Task: estimate the DFT (r2SCAN) result for an As_Al center in gamma-TiAl (space group #123) (4.17% As).
Answer: density of states within about 0.4 eV of the Fermi level 0.773 states/eV per atom

Q: What does DFT-PBEsol give for C substituting for B in NiB (space group Cmcm) (25% C)?
A: The density of states within about 0.4 eV of the Fermi level is 0.428 states/eV per atom.